DFT results

| Crystal | Symmetry | System | Theory | Calculated direct gap E$_{g}$,dir [eV] |
|---|---|---|---|---|
| ordered Sc$_{0.5}$Al$_{1.5}$YN$_{3}$ | P3m1, #156 | lattice fixed to that of ScIn$_{2}$Al$_{3}$N$_{6}$ | HSEsol | 3.430 |